Within vdW-DF2, Na$_{2}$SSe (P6$_{3}$mc) (ε$_{biax}$ = -0.8% in the (10$\bar{1}$0) plane) is found to have an electron effective mass of 0.38 electron masses.
Within rVV10, SSc$_{4}$SeTe$_{4}$ (Cm) (remark: doubtful) is found to have an electron effective mass of 0.62 electron masses.